First-principles data

Hf2CuZnGe2 [Immm, no. 71]; r²SCAN; modulus of rigidity 79 GPa; E-modulus 198 GPa
CsPd3 [R-3, no. 148]; r²SCAN; bulk modulus B0 32 GPa
HfZr2N4 [Cmcm, no. 63]; r²SCAN; ρ 8.14 g/cm^3; ΔE vs. competing phases 59 meV/atom; cohesive energy (E_coh) 7.04 eV/atom
LuNi (210) surface [Pnma, no. 62], no spin; r²SCAN; vacuum work function 3.59 eV